At the r2SCAN level, ilmenite MgSnO₃ (calculated at 600 K) shows a median free path (heat carriers) of 34 nm, a median speed (heat carriers) of 3.7 km/s and a median lifetime (heat carriers) of 8.2 ps.